Simulation summary

monoclinic NaOH (space group P2₁/m), +2% (001) biaxial strain, out-of-plane dimension fixed by PET-MAD-S 1.6 (machine-learned potential) => energy relative to the unstrained structure 2.701 meV per atom, avg. in-plane stress (+ = tension) 2.013 GPa
Ge3Si5C4 (space group Pm), +1.2% biaxial strain in the (100) plane by MACE-MPA-0 (machine-learned potential) (remark: doubtful: it relaxed to a cell whose proportions differ from the given one's by over 8%) => energy relative to the unstrained structure 1.384 meV per atom, avg. in-plane stress (+ = tension) 1.367 GPa
SnGe₂Si₃N₈ (space group Pm), ε = -3% along [100], all other strain components zero by SevenNet-0 (machine-learned potential) => energy relative to the unstrained structure 8.077 meV per atom, uniaxial stress σ (positive in tension) -6.977 GPa
Ba₄P₂FCl (space group C2/m), +1% biaxial strain parallel to (010) by PET-MAD-S 1.6 (machine-learned potential) => energy relative to the unstrained structure 1.093 meV per atom, avg. in-plane stress (+ = tension) 0.519 GPa
TiWO₅ (space group Pm), +1% biaxial strain parallel to (001) by PET-OMat-S (machine-learned potential) => energy relative to the unstrained structure 3.613 meV per atom, avg. in-plane stress (+ = tension) 4.604 GPa
HfZr2SiO8 (space group I-4), +1.5% shear strain between [001] and [100] by MACE-MPA-0 (machine-learned potential) => energy relative to the unstrained structure -0.008 meV per atom, τ_shear -0.005 GPa
rutile GeO2 (space group P42/mnm), -3.6% uniaxial strain along [001], other dimensions held by rigid-ion Morse (force field) => energy relative to the unstrained structure 24.00 meV per atom, uniaxial stress σ (positive in tension) -23.76 GPa
TaW₆ (space group I4/mmm), +0.75% biaxial strain parallel to (001) by GFN1-xTB (tight binding) => energy relative to the unstrained structure 2.677 meV per atom, avg. in-plane stress (+ = tension) 3.402 GPa